Simulation summary

r2SCAN+rVV10 predicts that a free-standing 2D crystal of ordered In0.75Ga0.25Se in Cm (number of layers: 1) has a theoretical Eg of 1.96 eV.
HISS+SOC gives Cl4 Cs1 H2 Rb1 (100) in I422 (14.3 Å thick layer) a theoretical Eg of 6.94 eV.